{"compound": "NbFeSb(110) covered by GdAlO₃(100)", "method": "r2SCAN+rVV10", "ideal work of separation (W_sep) [J/m^2]": 1.40, "shortest interfacial contact distance [Å]": 1.98, "interface dipole potential [eV]": -0.44}
{"compound": "Au/InGaAs₂(110)", "method": "DFT (r2SCAN)", "interfacial energy γ [J/m^2]": 0.53}
{"compound": "CaCrO₄(101) covered by YNi₂(110)", "method": "r2SCAN+rVV10", "remark": "this method failed a lab check: work of separation", "ideal work of separation (W_sep) [J/m^2]": 3.29}
{"compound": "In0.25Ga0.75As0.5P0.5/GaAs on GaAs(001)", "method": "HSE06 with spin–orbit coupling", "conduction band lineup (GaAs measured from In₀.₂₅Ga₀.₇₅As₀.₅P₀.₅) [eV]": -0.044, "valence band lineup (In₀.₂₅Ga₀.₇₅As₀.₅P₀.₅ measured from GaAs) [eV]": -0.208, "theoretical Eg(In₀.₂₅Ga₀.₇₅As₀.₅P₀.₅) [eV]": 1.556, "theoretical Eg(GaAs) [eV]": 1.304}
{"compound": "Ti_Ni substitutional defect at the NiSi₀.₅Ge₀.₅(101̄)/Si₀.₅Ge₀.₅(111) heterointerface", "system": "1.88×10¹⁴ per cm²", "method": "DFT (r2SCAN)", "remark": "a lone dopant may differ; an idealized interface; this method failed its lab check", "relative energy (Ni site in the 2nd atomic layer of NiSi₀.₅Ge₀.₅ vs. main interface site) [eV]": 0.00, "site energy when replacing nickel in the interior of NiSi₀.₅Ge₀.₅, with the main interface site taken as zero [eV]": 1.12}
{"compound": "amorphous La₀.₇Lu₀.₃O₁.₀₉N₀.₂₇/GaN interface", "method": "r2SCAN with hybrid band edges", "remark": "a learned potential made the glass; this method failed a lab check: barrier for electrons", "CBO (La₀.₇Lu₀.₃O₁.₀₉N₀.₂₇ relative to GaN) [eV]": 0.863}
{"compound": "Pnma SrZrO3(010) on Fm-3m Ag(100)", "method": "r2SCAN+rVV10", "remark": "it rests on a soft mode; this method missed its lab check", "zero-frequency relative permittivity of the film in the normal direction": 34.4}
{"compound": "Pm-3m NiAl(110) on P21/m TiS3(001)", "method": "r2SCAN+rVV10", "shortest interfacial contact distance [Å]": 2.23, "interface dipole potential [eV]": -0.07}
{"compound": "NaNbO3/La0.5Bi0.5Al0.25Sc0.75O3 on NaNbO3(001)", "method": "a dielectric-dependent hybrid with spin–orbit coupling", "remark": "this method failed a lab check: barrier for electrons", "conduction band lineup (La₀.₅Bi₀.₅Al₀.₂₅Sc₀.₇₅O₃ measured from NaNbO₃) [eV]": 0.972}
{"compound": "TmN(100)/Lu₂O₃(100) heterostructure", "method": "r2SCAN+rVV10 with HSE06 band edges", "remark": "4f levels left out", "valence band lineup (TmN measured from Lu₂O₃) [eV]": 2.26, "conduction band lineup (TmN measured from Lu₂O₃) [eV]": -2.52}
{"compound": "1L-W₀.₅Mo₀.₅S₂/1L-WTe₂", "method": "r2SCAN+rVV10 with HSE06 band edges", "remark": "this method failed a lab check: barrier for holes", "valence band lineup (WTe2 measured from W0.5Mo0.5S2) [eV]": 1.277}
{"compound": "CdZnTe₂(001) [zincblende (100)] covered by Hg₃S₂Cl₂(100)", "method": "r2SCAN+rVV10", "ideal work of separation (W_sep) [J/m^2]": 0.80, "shortest interfacial contact distance [Å]": 2.37, "interface dipole potential [eV]": 0.36}
{"compound": "SrHBr(001)/Sb₂Se₃(100) heterostructure", "method": "r2SCAN+rVV10 with HSE06 band edges", "valence band lineup (SrHBr measured from Sb₂Se₃) [eV]": -1.40, "conduction band lineup (SrHBr measured from Sb₂Se₃) [eV]": 2.04}
{"compound": "Fe₃Pt/3C-SiC(100)", "method": "r2SCAN with HSE06 band edges", "remark": "this method failed its lab check", "n-type SBH [eV]": 0.36, "p-type SBH [eV]": 1.86}
{"compound": "AlInAs₂(100) [zincblende (110)]/LiAlGe(110) heterostructure", "method": "r2SCAN+rVV10 with HSE06 band edges", "valence band lineup (AlInAs₂ measured from LiAlGe) [eV]": -1.08, "conduction band lineup (AlInAs₂ measured from LiAlGe) [eV]": -0.01}
{"compound": "P4/mmm TiAlN2(001) [rock salt (100)] on P63mc CuI(10-10)", "method": "r2SCAN+rVV10", "shortest interfacial contact distance [Å]": 1.85, "interface dipole potential [eV]": -2.26}
{"compound": "Au₂O₃(010) covered by Ti₂InN(0001)", "method": "r2SCAN+rVV10", "remark": "this method failed a lab check: work of separation", "ideal work of separation (W_sep) [J/m^2]": 9.88}
{"compound": "R-3m B6P(10-11) on P-4m2 AlInAs2(112) [zincblende (110)]", "method": "r2SCAN+rVV10 with HSE06 band edges", "valence band lineup (B₆P measured from AlInAs₂) [eV]": -0.66, "conduction band lineup (B₆P measured from AlInAs₂) [eV]": 1.15}
{"compound": "1L-SnS/1L-arsenene", "method": "r2SCAN+rVV10 with HSE06 band edges", "remark": "this method failed a lab check: barrier for holes", "valence band lineup (arsenene measured from SnS) [eV]": -0.532}
{"compound": "HgCdTe₂(001) [zincblende (100)] covered by PrOBr(001)", "method": "r2SCAN+rVV10", "ideal work of separation (W_sep) [J/m^2]": 0.18, "shortest interfacial contact distance [Å]": 3.53, "interface dipole potential [eV]": -0.12}
{"compound": "Re(0001) on SnO2(101) (rutile structure)", "method": "r2SCAN+rVV10 with HSE06 band edges", "remark": "the interface didn't stay intact", "n-type SBH [eV]": -0.11}
{"compound": "P-1 Te3SeO8(001) on Fd-3m Ge(110)", "method": "r2SCAN+rVV10", "ideal work of separation (W_sep) [J/m^2]": 0.22, "shortest interfacial contact distance [Å]": 2.01, "interface dipole potential [eV]": -1.16}
{"compound": "GaN/Ga₀.₈₇₅Al₀.₁₂₅N heterojunction, pseudomorphic on AlN(0001)", "method": "HSE06 with spin–orbit coupling", "remark": "this method failed a lab check: barrier for holes", "valence band lineup (GaN measured from Ga0.875Al0.125N) [eV]": 0.114}
{"compound": "KMgF₃(100) covered by AuI(001)", "method": "r2SCAN+rVV10", "ideal work of separation (W_sep) [J/m^2]": 0.22, "shortest interfacial contact distance [Å]": 3.19, "interface dipole potential [eV]": -0.01}